crystal  symmetry  method  CIELAB lightness  CIELAB a*  yellowness (b*)  CIELAB chroma
Cu6ZnGe  P-6m2  r2SCAN  85  7  5  9